Y6GaSn2 (P-62m) by r²SCAN → DOS(EF) (with SOC) 0.41 per eV per atom
VFe3Ir12 (P4/mmm) by r²SCAN → DOS(EF) (with SOC) 0.85 per eV per atom, atomization energy per atom with SOC 6.15 eV/atom
AlZnZrHf (I-4m2, #119) by r²SCAN → DOS(EF) (with SOC) 0.72 per eV per atom, atomization energy per atom with SOC 4.50 eV/atom
Zn2AuIr (I4/mmm, #139) by r²SCAN → DOS(EF) (with SOC) 0.26 per eV per atom
Hf2KTe4 (C2/m, #12) by r²SCAN+rVV10 → DOS(EF) (with SOC) 0.37 per eV per atom
V4CuAuC2 (P-6m2) by r²SCAN → DOS(EF) (with SOC) 0.71 per eV per atom
SnZr2Sb2 (P4/mbm, #127) by r²SCAN → DOS(EF) (with SOC) 0.49 per eV per atom
IrCrCuO6 (P-31c, #163) by r²SCAN → DOS(EF) (with SOC) 0.23 per eV per atom, atomization energy per atom with SOC 4.56 eV/atom
La2AlSn8 (P4/mmm) by r²SCAN → DOS(EF) (with SOC) 0.53 per eV per atom
Sn3InPt4Y2 (P-4m2, #115) by r²SCAN → DOS(EF) (with SOC) 0.48 per eV per atom
Pu3BiTl3Se8 (R-3m, #166) by r²SCAN+rVV10 → DOS(EF) (with SOC) 0.70 per eV per atom
IrNi (Pmma, #51) by r²SCAN → DOS(EF) (with SOC) 1.23 per eV per atom, atomization energy per atom with SOC 5.43 eV/atom
BiNi2Hf2 (P4/mbm, #127) by r²SCAN → DOS(EF) (with SOC) 0.34 per eV per atom
AuNi2Fe (I4/mmm, #139) by r²SCAN → DOS(EF) (with SOC) 0.53 per eV per atom
Cs3Pb2Br9 (P-3m1) by r²SCAN+rVV10 → DOS(EF) (with SOC) 0.08 per eV per atom
TlNiUTe3 (Cmcm) by r²SCAN+rVV10 → DOS(EF) (with SOC) 0.40 per eV per atom
Sn2Au2Sb (Cc, #9) by r²SCAN+rVV10 → DOS(EF) (with SOC) 0.38 per eV per atom
ThLa2LiS5 (Cmc21, #36) by r²SCAN → DOS(EF) (with SOC) 0.19 per eV per atom
La2Au4SnBi (P-3m1) by r²SCAN → DOS(EF) (with SOC) 0.38 per eV per atom
In3TiHf2 (Cmmm, #65) by r²SCAN → DOS(EF) (with SOC) 0.52 per eV per atom
In3AgHf4 (I4/mmm, #139) by r²SCAN → DOS(EF) (with SOC) 0.67 per eV per atom
Hf4TiIn3 (P4/mmm) by r²SCAN → DOS(EF) (with SOC) 0.86 per eV per atom
Pd4IrSc5 (P4/mmm, #123) by r²SCAN → DOS(EF) (with SOC) 0.56 per eV per atom
AuYBaSi3 (Fmmm, #69) by r²SCAN → DOS(EF) (with SOC) 0.49 per eV per atom
Au3Ni (I4/mmm, #139) by r²SCAN → DOS(EF) (with SOC) 0.59 per eV per atom
PtNi5Co6 (Immm, #71) by r²SCAN → DOS(EF) (with SOC) 0.68 per eV per atom, atomization energy per atom with SOC 4.68 eV/atom
VOI2 (Immm) by r²SCAN+U+rVV10 → DOS(EF) (with SOC) 0.08 per eV per atom
RhCo2Ta (P4/mmm, #123) by r²SCAN → DOS(EF) (with SOC) 0.68 per eV per atom, atomization energy per atom with SOC 5.77 eV/atom
Pa3Rb4Si4O17 (C2/m, #12) by r²SCAN → DOS(EF) (with SOC) 0.37 per eV per atom
GaAu4Ag5 (P-1, #2) by r²SCAN → DOS(EF) (with SOC) 0.27 per eV per atom
Pd12FeHf3 (P4/mmm, #123) by r²SCAN → DOS(EF) (with SOC) 0.10 per eV per atom
BiZnAu6 (P4/mmm, #123) by r²SCAN → DOS(EF) (with SOC) 0.35 per eV per atom